First-principles data

RPBE predicts that Re diffusion along the coincidence interface of Rh(111) with Al-terminated α-Al2O3(0001) (matched at 3:1 surface cells, rotated by 30°, Al2O3 strained by -2.2% and -2.2%) (remark: the same calculation in r2SCAN missed its lab check; an idealized interface; the cell's two interfaces act on each other across the thin layer) has a migration barrier of the pair of substitutional Re and a vacancy on Rh sites (along [-101]) of 2.93 eV and a migration barrier of the pair of substitutional Re and a vacancy on Rh sites (along [1-21]) of 2.93 eV.